Task: estimate the HSE result for dilanthanum triselenide in R-3c, #167.
Answer: computed band gap 3.12 eV
Measurements on La2Se3 (I-43d) find a band gap of 2.3 eV.

Task: estimate the HSE result for vanadium(IV) oxide in Pnma, #62.
Answer: computed band gap 2.33 eV
Experiment gives VO2 (monoclinic) a band gap of 0.7 eV (semiconducting phase below 68 C).